Simulation summary

## Si-Ge oxidation reaction of SiH2(OH)-Ge(GeH3)3 (a molecular model of SiGe) with aqueous peroxyacetic acid, extra explicit H2O: 3, etchant: 1 mol/L, reaction type: multistep oxidation
ωB97M-V/SMD//B3LYP-D4 results
remark: this method missed its lab check
ΔG of the reactant complex vs. separated reactants (25 °C): 14.9 kJ/mol
free energy of intermediate 1 (adduct) at 25 °C with respect to the separated reactants: 64.6 kJ/mol
ΔG of the second intermediate vs. separated reactants (adduct, 25 °C): 30.2 kJ/mol
Gibbs energy of the third transition state relative to the separated reactants (Si-O forms, Ge-O forms, Si-Ge breaks and O-O breaks, 25 °C): 73.6 kJ/mol
product-complex free energy at 25 °C, referenced to the free reactants: -430.5 kJ/mol

## α-cristobalite SiO2(101) with 4.9 single silanols per nm², surface O atom (bonded to H and Si, and to Hf of the adsorbate; donating an H bond to N; level with the adsorbate-free surface's top heavy atom) beside the adsorbed product of the step O-Hf(C5H5)(NMe2)2* + O3 → O-Hf(NMe2)2(C5H5O3)* (earlier: HfCp(NMe2)3 binds at O-H and loses NMe2 as HNMe2), coverage 0.61 per nm²
r2SCAN+rVV10 results
remark: the product may have lower forms
interatomic distance between bonded O and H atoms: 0.98 Å
interatomic distance between bonded O and Si atoms: 1.64 Å
O–Hf bond length to the adsorbate: 2.52 Å
H···N distance as donor D in D–H···N: 2.00 Å

## boron at the coincidence-lattice interface between Ru(0001) and the Si-terminated (111) face of cubic 3C-SiC, A = 0.76 nm² per solute, coincidence lattice of 4:3 surface meshes, azimuthal rotation 30°, SiC strained by 1.4% and 1.4%
PBEsol results
remark: not checked against measurements; an idealized interface, with no sites tried inside the SiC
min E_seg vs. interstitial solute in bulk Ru (E_seg < 0: segregation favored): -1.55 eV

## 4H-SiC(0001) slab with one H adsorbed on every first-layer Si atom, band of the bend of SiH bonded to three C (8 modes per cell) at the reacting site after the step Si-H* + HfCl4 → Si-HfCl3* + HCl, 1.0 nm² per periodic cell
rev-vdW-DF2 results
remark: not checked against measurements; the product may have lower forms; less sure, as it couples to atoms that were held
IR intensity per cell with the field normal to the surface: 17 km/mol

## orthorhombic Lu2Pt (space group Pnma, no. 62), r²SCAN geometry, b < a < c setting
PBEsol results
average Fermi velocity: 2.67 ×10⁵ m/s

## gas-phase dipolar dissociation e⁻ + ZnCl2(OH2) → ZnCl2⁻ + H2O⁺ + e⁻
ωB97M-V//ωB97X-D3(BJ) results
remark: not checked against measurements
thermodynamic energy threshold E_thr at 0 K: 11.93 eV

## interstitial H atom near the interface of Al2O3 with Al0.25Ga0.75N(0001), 1.4 Å into the amorphous Al2O3 from interface 1, the Ga face, (0001), of Al0.25Ga0.75N against Al2O3, bonded to 1 H at charge +1, bonded to 1 Al + 1 Ga at charge -1
r2SCAN results
remark: one site in one model; a metastable level in HSE06; the defect moves or rebonds away from this site; its depth differs with its charge; the same calculation in HSE06 missed its lab check
trap energy E_T − E_V for the 0/-1 transition, with respect to the Al0.25Ga0.75N valence band: 2.08 eV

## aluminum–ligand bond scission Al(N(CH3)2)F2* → AlF2* + N(CH3)2* on Al/Rh-terminated RhAl(110)
rev-vdW-DF2 results
length of the breaking Al-N bond in the transition state: 2.86 Å
imaginary frequency of the transition state (magnitude, rigid slab): 173 cm-1
transition-state net Bader charge of the adsorbate: -0.32 e
ZPE difference between transition state and initial state: -0.05 eV

## alpha-MoSi2, As_Si defect
PBEsol results
remark: not checked against measurements
hydrostatic strain-induced shift in formation energy at ΔV/V = -1.5%: 55 meV
hydrostatic strain-induced shift in formation energy at ΔV/V = +1.5%: -53 meV
strain-induced change in formation energy, (001) biaxial strain of -2%: 187 meV
strain-induced change in formation energy, (001) biaxial strain of +2%: -175 meV
ΔE^f (σ ∥ [100], ε = -1%): 31 meV
ΔE^f (σ ∥ [100], ε = +1%): -36 meV

## cubic Si (space group Fd-3m, no. 227), relaxed [111] tensile loading at a fixed hydrostatic pressure of −2 GPa, stress and strain measured from equilibrium at that pressure
RPBE results
remark: not checked against measurements
ideal tensile strength (first maximum of the true stress): 16.1 GPa
engineering tensile strain at peak stress: 17.5 %

## orthorhombic Ni2Si(111) surface (space group Pnma, no. 62), outer planes as cut: Si/Si/Ni/Ni at depths of 0.0/0.2/0.8/0.9 Å, axes: 5.0 × 3.7 × 7.0 Å
r2SCAN+rVV10//rev-vdW-DF2 results
remark: not checked against measurements
γ_surf (at mid-range chemical potentials): 2.6 J/m^2

## initially clean anatase TiO2(101) after substitution of 7.8 O atoms per nm², each by 2 F, reaction O(surface) + F2(g) → 2 F(surface) + 1/2 O2(g), 1.16 nm² slab cell
RPBE//r2SCAN+rVV10 results
remark: not checked against measurements; a rebuilt layer, which a real surface needn't reach
mean ΔE_rxn from zero up to this coverage: -3.99 eV

## AlHI2* → AlHI* + I* on Al/Sc-terminated Al3Sc(111)
optB88-vdW//rev-vdW-DF2 results
remark: this method puts whole depositions too far uphill
reaction energy at infinite separation of the adsorbed species: -0.19 eV

## reaction Ru(dmbd)* + O* → Ru(CH3C(CH)C(CH2)CH3)* + OH* on Ru(10-11), dmbd: 2,3-dimethylbutadiene
rev-vdW-DF2 results
remark: this method puts whole depositions too far uphill
reaction energy at infinite separation of the adsorbed species: 0.22 eV

## monoclinic (P21/c) Hf0.5Zr0.5O2 with La on 6.25% of the cation sites and P on 6.25% of the cation sites, stress-free, one quasi-random Hf14Zr14La2P2O64 cell
LDA results
remark: not checked against measurements
ε_∞ (mean): 4.96

## clean (111) surface of platinum, one impact of a neutral 6.8 eV Xe atom, incident angle 45° (0° = normal), undeflected path 1.08 Å from one Pt and 1.87 Å from a second, both in the topmost layer, sample at 0 K
r2SCAN molecular dynamics results
remark: not checked against measurements; one trajectory, not a mean
number of unhealed bond breaks in the slab: 0.00

## Ca-doped tetragonal (P42/nmc) HfO2 with Ca on 3.12% of cation sites and compensating vacancies on 1.56% of O sites, zero stress, one Hf31CaO63 special quasirandom structure (SQS)
r2SCAN+rVV10 results
remark: not checked against measurements
minimum pseudocubic lattice parameter: 5.061 Å
second-longest pseudocubic lattice parameter: 5.061 Å
long-axis lattice parameter of the pseudocubic cell: 5.167 Å

## Al4Ca (space group I4/mmm), stoichiometric crystal
PBEsol + transition-state theory with r2SCAN vibrations results
remark: the same calculation in r2SCAN missed its lab check on diffusion in compounds; a lower path may exist
E_a(Al, ⊥ c, 300 °C) for net transport, non-tracer: 0.59 eV
lg(D_⊥c/(cm²/s)) of Al, net-transport non-tracer diffusivity, T = 100 °C: -11.2
lg(D_⊥c/(cm²/s)) of Al, net-transport non-tracer diffusivity, T = 300 °C: -8.4
lg(D_⊥c/(cm²/s)) of Al, net-transport non-tracer diffusivity, T = 400 °C: -7.6

## Pt2Si (space group I4/mmm), (211) surface, outer planes as cut: Pt/Si/Pt/Pt at depths of 0.0/0.4/0.8/1.7 Å, axes: 4.0 × 4.0 × 6.0 Å
r2SCAN+rVV10//rev-vdW-DF2 results
remark: not checked against measurements
γ_surf: 2.3 J/m^2

## polar orthorhombic (Pca2_1) HfO2, La on 12.5% of cation sites, Ce on 6.25% of cation sites, compensating O vacancies on 3.12% of O sites, zero stress, single Hf26La4Ce2O62 SQS, single domain, axis 1 ∥ long axis, axis 3 ∥ P (fluorite reference)
r2SCAN results
remark: not checked against measurements; the polar phase is strongly distorted
piezo coefficient d33: -0.8 pm/V
piezo coefficient d31: -3.0 pm/V
piezo coefficient d32: -1.2 pm/V
piezo coefficient d15: 1.1 pm/V
piezo coefficient d24: 6.4 pm/V
d33,f with in-plane substrate clamping, along c: -2.07 pm/V

## Hf-doped wurtzite Zn0.67Mg0.33O with Hf on 4.17% of cation sites and charge-compensating vacancies on 4.17% of cation sites, zero stress, one Zn28Mg16Hf2O48 special quasirandom structure (SQS)
r2SCAN+rVV10 results
V per cation: 23.38 Å^3
ratio of the c to the a lattice parameter: 1.512
average internal parameter u: 0.4107

## the reaction CO2* → CO* + O* on Rh(111) precovered with 6.0 CO per nm², 1.01 nm² cell
RPBE//rev-vdW-DF2 results
reverse activation energy relative to the separately adsorbed products: 1.16 eV
apparent activation energy relative to the gas-phase reactant: 1.45 eV
ΔE_TS relative to the clean surface (gas-phase reference for both): 0.37 eV

## H-transfer step from adsorbed CHCHCCH to the Cu(111) surface, CHCHCCH* → CHCHCC* + H*
optB88-vdW//rev-vdW-DF2 results
remark: the same calculation in rev-vdW-DF2 missed its lab check
barrier height from the adsorbed reactant to the transition state: 1.35 eV

## monoclinic InGaZnO4 (space group P2/m, no. 10), Al_Zn–O_i complex, row-ordered Ga/Zn, charge state +1, at the O site coordinated by 2 Ga (1.89–1.90 Å) and 2 Zn (1.99–2.34 Å)
r2SCAN results
remark: such values missed their lab check, which had only other elements
Ga 2p XPS binding energy shift from the pristine host (initial-state approximation, one atom 2.6 Å away from the defect center): 0.66 eV
Zn 2p XPS binding energy shift from the pristine host (initial-state approximation, one atom 3.0 Å away from the defect center): 0.55 eV
Ga 2p XPS binding energy shift from the pristine host (initial-state approximation, one atom 3.0 Å away from the defect center): 0.57 eV
Ga 2p XPS binding energy shift from the pristine host (initial-state approximation, one atom 3.2 Å away from the defect center): 0.29 eV
Ga 2p XPS binding energy shift from the pristine host (initial-state approximation, one atom 3.3 Å away from the defect center): 0.39 eV
Ga 2p XPS binding energy shift from the pristine host (initial-state approximation, one atom 3.4 Å away from the defect center): 0.37 eV

## Cu in the symmetric tilt Σ3(112)/[1-10] GB of fcc Al, substitutional at an Al site 1.1 Å from the GB plane, one solute per 0.78 nm²
r2SCAN results
remark: this method missed its lab check
impurity segregation energy with respect to the substitutional position in bulk Al (negative = attractive): -0.04 eV

## H-terminated Ge(100)-(2×1), one H per surface dimer atom, GeCl4 adsorbed, in-plane cell area 1.28 nm²
r2SCAN+rVV10 results
remark: not checked against measurements
energy of molecular adsorption, with negative values meaning bound: -0.37 eV

## gas-phase reaction Ga(iPr)3 + NH3 → Ga(iPr)2(NH2) + C3H8
CCSD(T)//PBE0-D3(BJ) results
remark: not checked against measurements
enthalpy of reaction at 298 K: -75.8 kJ/mol

## Si2N2O (space group Cmc21), F on O's site next to a vacancy of N, in its lowest form at each charge
HSE06 results
remark: not checked against measurements
P_min (q = -2, E_F at VBM), lowest principal value of the elastic dipole tensor P_ij (P > 0 for expansion): -12.7 eV
second-largest principal value of the elastic dipole tensor P_ij at q = -2 with the Fermi level at the valence band edge (positive sign for expansion): 1.6 eV
highest principal component of the elastic dipole tensor, P_max (charge state -2, Fermi level at the valence band maximum, positive for expansion of the host): 10.9 eV

## hydroxylated monoclinic HfO2(-111), with 2.3 terminal OH and 2.3 bridging OH per nm², N atom (in C9H24HfN3O3; bonded to 2 C and Hf, and to Hf of the surface; one of 2 alike) of the adsorbed product of the step O-Hf(NEtMe)3* + O3 → O-Hf(NEtMe)2(NMeCHMe-OOOH)* (earlier: Hf(NEtMe)4 binds at O-H and loses NEtMe as HNEtMe), coverage 0.76 per nm²
r2SCAN ΔSCF on r2SCAN+rVV10 geometries results
remark: not checked against measurements; the product may have lower forms
N 1s binding energy shift vs. N bound to 2 C and Hf in gaseous TEMAH: 0.45 eV
initial-state component of the N 1s XPS chemical shift relative to nitrogen bonded to 2 C and Hf in gaseous tetrakis(ethylmethylamido)hafnium: 1.46 eV
final-state contribution to the N 1s core-level shift relative to N bonded to 2 C and Hf in gas-phase Hf(NEtMe)4: -1.01 eV

## substitutional fluorine impurity (F_O) in an amorphous oxide of In and Ga in the atomic ratio 1:5, Fermi energy set to the CBM, with respect to ½F2 and ½O2
HSE06 (relaxed in HSE06) results
remark: a learned potential made the glass; not checked against measurements
root-mean-square deviation of the formation energy from its site average, charge +1: 0.47 eV

## 1H-WSe2 monolayer, free-standing, with one top-side Se point vacancy and one Ti atom
HSE06+rVV10 on r2SCAN+rVV10 geometries results
remark: the same calculation in r2SCAN+rVV10 missed its lab check
adsorption energy at the most stable site, relative to the isolated atom (positive = bound): 4.85 eV
energy at the penetration transition state, referenced to the free atom: -1.07 eV
energy of the most strongly bound site measured from the adatom state on the pristine sheet: -3.49 eV
energy difference between the penetration transition state and an adatom on the pristine sheet, positive if the transition state is higher: 0.29 eV

## monoclinic (P21/c) HfO2 with Mo on 6.25% of the cation sites and compensating vacancies on 3.12% of the cation sites, stress-free, one quasi-random Hf29Mo2O64 cell
PBEsol results
remark: not checked against measurements
relative energy (polar Pca2_1 phase = 0): -62.5 meV per formula unit